DFT results

r2SCAN run on Nb2Ga3Al4 intermetallic (space group C2/m, No. 12) (remark: metallic, and in good metals electrons carry most of the heat) finished: bulk/shear modulus ratio = 1.75, longitudinal sound velocity = 6.01 km s⁻¹, shear-wave speed cs = 3.42 km s⁻¹, mean sound speed = 3.80 km s⁻¹, θ_Debye = 449 K, κ_min = 1.1 W/(m K)
r2SCAN run on ZrNbCr4 intermetallic (space group F-43m, No. 216) (remark: metallic, and in good metals electrons carry most of the heat) finished: bulk/shear modulus ratio = 3.00, longitudinal sound velocity = 6.43 km s⁻¹, shear-wave speed cs = 3.09 km s⁻¹, mean sound speed = 3.47 km s⁻¹, θ_Debye = 425 K, κ_min = 1.2 W/(m K)
r2SCAN run on hafnium cobalt nickel phosphide (Hf4CoNiP2) (space group Pm, No. 6) (remark: metallic, and in good metals electrons carry most of the heat) finished: bulk/shear modulus ratio = 1.68, longitudinal sound velocity = 5.14 km s⁻¹, shear-wave speed cs = 2.96 km s⁻¹, mean sound speed = 3.29 km s⁻¹, θ_Debye = 388 K, κ_min = 0.97 W/(m K)
r2SCAN run on Mn2RhIr6 (space group C2/m) (remark: metallic, and in good metals electrons carry most of the heat) finished: bulk/shear modulus ratio = 1.67, longitudinal sound velocity = 5.23 km s⁻¹, shear-wave speed cs = 3.02 km s⁻¹, mean sound speed = 3.35 km s⁻¹, θ_Debye = 414 K, κ_min = 1.1 W/(m K)
r2SCAN run on hafnium zirconium bismuth arsenide (Hf3ZrBi2As2) (space group P3m1, No. 156) (remark: metallic, and in good metals electrons carry most of the heat) finished: bulk/shear modulus ratio = 1.87, longitudinal sound velocity = 4.17 km s⁻¹, shear-wave speed cs = 2.33 km s⁻¹, mean sound speed = 2.60 km s⁻¹, θ_Debye = 273 K, κ_min = 0.62 W/(m K)
r2SCAN run on Lu6UO12 (space group R-3) finished: bulk/shear modulus ratio = 2.46, longitudinal sound velocity = 4.96 km s⁻¹, shear-wave speed cs = 2.55 km s⁻¹, mean sound speed = 2.86 km s⁻¹, θ_Debye = 358 K, κ_min = 1.0 W/(m K)
r2SCAN run on Ca4MgB3N6 (space group Im-3m, No. 229) (remark: metallic, and in good metals electrons carry most of the heat) finished: bulk/shear modulus ratio = 2.28, longitudinal sound velocity = 7.49 km s⁻¹, shear-wave speed cs = 3.94 km s⁻¹, mean sound speed = 4.41 km s⁻¹, θ_Debye = 561 K, κ_min = 1.6 W/(m K)
r2SCAN run on GaAlP2 (space group I-42d) finished: bulk/shear modulus ratio = 1.64, longitudinal sound velocity = 7.08 km s⁻¹, shear-wave speed cs = 4.11 km s⁻¹, mean sound speed = 4.56 km s⁻¹, θ_Debye = 496 K, κ_min = 1.1 W/(m K)
r2SCAN+rVV10 run on La2SbN (space group Pnma, No. 62) finished: bulk/shear modulus ratio = 1.96, longitudinal sound velocity = 3.44 km s⁻¹, shear-wave speed cs = 1.90 km s⁻¹, mean sound speed = 2.11 km s⁻¹, θ_Debye = 209 K, κ_min = 0.44 W/(m K)
r2SCAN run on Ba2Au6GeSi (space group C2/m, No. 12) (remark: metallic, and in good metals electrons carry most of the heat) finished: bulk/shear modulus ratio = 4.01, longitudinal sound velocity = 2.93 km s⁻¹, shear-wave speed cs = 1.27 km s⁻¹, mean sound speed = 1.43 km s⁻¹, θ_Debye = 148 K, κ_min = 0.37 W/(m K)
r2SCAN+U run on La2ZnCrO6 (space group P-1) finished: bulk/shear modulus ratio = 2.94, longitudinal sound velocity = 6.02 km s⁻¹, shear-wave speed cs = 2.91 km s⁻¹, mean sound speed = 3.27 km s⁻¹, θ_Debye = 427 K, κ_min = 1.3 W/(m K)
r2SCAN run on lanthanum manganese iron silicide (La2MnFeSi4) (space group Amm2, No. 38) (remark: metallic, and in good metals electrons carry most of the heat) finished: bulk/shear modulus ratio = 1.41, longitudinal sound velocity = 5.64 km s⁻¹, shear-wave speed cs = 3.41 km s⁻¹, mean sound speed = 3.76 km s⁻¹, θ_Debye = 420 K, κ_min = 0.97 W/(m K)